Yttrium-site lead (Pb(Y)) in orthorhombic lanthanum yttrium oxide in Pnma (1 out of 8) was studied in PET-OMat-S (machine-learned potential), where its substitution energy E_sub equals 7.24 eV.
Palladium-site silver (Ag(Pd)) (site 2 of 3) in Ba2Pd4As3Bi in C222 (1 out of 12) was studied in r2SCAN+SOC (remark: doubtful: it includes the strain energy of another functional's geometry), where its substitution energy E_sub equals 0.53 eV.
Within r2SCAN, titanium-site hafnium (Hf(Ti)) in ScTiIrCo in F-43m (1 out of 8) is found to have a DOS within ~0.4 eV of EF of 0.411 states/eV per atom, a spin polarization near EF of 57.56 %, a total magnetic moment per cell of 7.974 μB and a max. atomic spin moment ms of 1.529 μB.
Ga5NAs4 in Imm2 was studied in PBEsol, where its V/N equals 19.9 A^3/atom.
the CaPt6B2 (10-11) surface in P6/mmm (slab thickness = 14.4 Å) was studied in r2SCAN, where its E_vac − EF equals 5.03 eV.
Within vdW-DF, a sheet of PbO in Pnma (2 layers) is found to have a CBM depth below vacuum of 2.34 eV.
Within LDA, Pt2Sn3 in P63/mmc is found to have a DOS within ~0.4 eV of EF of 0.344 states/eV per atom.
A neutral Al interstitial in LiAgAl2S4 in I-4 (32-atom cell) was studied in r2SCAN, where its maximum host-atom displacement equals 2.044 Å.
Within r2SCAN, a (001) slab of silver sulfide (Ag2S) in P212121 (slab thickness = 10.6 Å) is found to have a CBM depth below vacuum of 5.13 eV. As measured, Ag2S (P21/c) has an electron affinity of 3.66 eV.
Within PBEsol, a neutral ruthenium vacancy defect (Vac(Ru)) (site 1 of 2) in ScBiRu2O6 in R3 (simulation box of 30 atoms) (remark: doubtful: the average over energy may be far from the value at the Fermi level itself, and can even change the other way) is found to have a DOS within ~0.4 eV of EF of 0.633 states/eV per atom.
Within PBEsol, Mg25Mn2Se27 in R3m (large pair separation) is found to have a total magnetic moment per cell of 10 μB, a max. atomic spin moment ms of 4.257 μB and a defect pairing energy (negative when pairing is favourable) of -0.002 eV.
Within PBEsol, vanadium-site manganese (Mn(V)) in VTa4NbC6 in P3m1 (1 out of 4) is found to have a DOS within ~0.4 eV of EF of 0.371 states/eV per atom, a spin polarization near EF of 6.05 %, a total magnetic moment per cell of 2.475 μB and a max. atomic spin moment ms of 1.919 μB.
Within PBEsol, the WNi2 (110) surface in Immm (slab thickness = 6.4 Å) is found to have a γ_surf of 2.73 J/m2.
Aluminum-site indium (In(Al)) in CaAl2B2O7 in R32 (1 out of 8) was studied in r2SCAN, where its computed maximum gap around the Fermi energy equals 4.819 eV and its computed gap between the highest occupied and lowest unoccupied levels equals 4.819 eV.
Within HISS, the ordered W0.625Mo0.375 (10-10) surface in R32 (slab thickness = 4.1 Å) is found to have a computed E_gap of 0.00 eV.
Within r2SCAN, tin-site lead (Pb(Sn)) (next to 1 Ge and 3 Sn) in Sn5Ge2Si5 in Pm (1 out of 10) is found to have a lattice parameter along the a axis of 7.334 Å, a unit-cell edge length b of 4.193 Å, a c of 10.39 Å, a mean dopant–neighbour distance over the 4 closest atoms of 2.748 Å and a volumetric strain based on volume per atom of 0.599 %.